DFT results

## a shorted capacitor of polar (Pca21) ZrO2 (001) between W(110) electrodes, 8 cation planes thick, bcc W strained to fit the film, abrupt single-domain model, polarization counted from cubic fluorite, with 1/2 O added and 1/2 H added for each outermost cation at its top interface, polarized away from the top interface, at the interface that the polarization points toward
r2SCAN+rVV10 results
remark: not checked against measurements
areal density of contacts between oxygen in the film and tungsten in the electrode: 8.8 per nm²
smallest interatomic separation between film-side O and electrode-side W: 2.01 angstrom
average O–W contact length (O in the film, W in the electrode): 2.08 angstrom
areal density of contacts between zirconium in the film and tungsten in the electrode: 28.8 per nm²
smallest interatomic separation between film-side Zr and electrode-side W: 2.83 angstrom
average Zr–W contact length (Zr in the film, W in the electrode): 3.25 angstrom